Simulation summary

| compound | symmetry | system | method | remark | result |
|---|---|---|---|---|---|
| AgCu₅ | P6̄2m | - | DFT-PBEsol | - | lowest optical-branch frequency at the BZ center (negative for an imaginary mode) 103.3 cm⁻¹; basal-plane ρe-ph at 300 K 2.772 uOhm cm; ρph(300 K) along c 2.600 uOhm cm; electron-phonon coupling strength λ 0.177; conduction-electron mean free path at 300 K 28.49 nm |
| Sc4Se3S | Pm-3m | - | PET-OMAD-S (machine-learned potential) | - | lowest optical-branch frequency at the BZ center (negative for an imaginary mode) 71.38 cm⁻¹ |
| WPd3 | I4/mmm | +1% uniaxial strain along [110] | DFT-PBEsol | - | lowest optical-branch frequency at the BZ center (negative for an imaginary mode) 117.5 cm⁻¹ |
| ordered WSe₀.₅STe₀.₅ | Cm | +0.5% uniaxial strain parallel to [001] | r2SCAN+rVV10 | - | lowest optical-branch frequency at the BZ center (negative for an imaginary mode) 20.24 cm⁻¹ |
| NaInS2 | C2 | - | DFT-PBEsol | - | lowest optical-branch frequency at the BZ center (negative for an imaginary mode) 49.76 cm⁻¹; direction-averaged optical dielectric constant 5.440; directionally averaged long-wavelength refractive index 2.333 |
| CaSnO3 | Cmcm | +2% uniaxial strain along [100], other dimensions held | DFT (r2SCAN) | - | lowest optical-branch frequency at the BZ center (negative for an imaginary mode) 87.80 cm⁻¹; direction-averaged optical dielectric constant 3.963; directionally averaged long-wavelength refractive index 1.991 |
| NbCoRuSi₂ | I4̄m2 | using the NbCoNiSi₂ cell parameters | HSE12 | doubtful: the cells may be in different spin or electronic states, so their differences needn't come from the stated change | lowest optical-branch frequency at the BZ center (negative for an imaginary mode) 126.2 cm⁻¹ |
| HgSbAs | P3m1 | - | DFT-PBEsol | - | lowest optical-branch frequency at the BZ center (negative for an imaginary mode) 70.60 cm⁻¹ |